First-principles data

When Sn2In7 in P-31m is calculated with r2SCAN, the optical reflectivity R at 450 nm is 88 %, the optical reflectivity R at 550 nm is 88 %, the optical reflectivity R at 633 nm is 88 % and the optical reflectivity R at 650 nm is 88 %. When Ga3PtZr3 in C2/m is calculated with r2SCAN, the optical reflectivity R at 450 nm is 44 %, the optical reflectivity R at 550 nm is 48 %, the optical reflectivity R at 633 nm is 51 % and the optical reflectivity R at 650 nm is 51 %.